Task: estimate the optB88-vdW//rev-vdW-DF2 result for CH3CH2OH(a) → CH3CHOH(a) + H(a) on Ru(0001) precovered with 1.3 2,4-dimethylpentadienyl/nm² (1.59 nm² cell, dmpd: 2,4-dimethylpentadienyl) (remark: the same calculation in rev-vdW-DF2 missed its lab check on clean surfaces' barriers; any barrier to entering the layer is left out).
Answer: transition-state energy referenced to the vapor-phase reactant 0.03 eV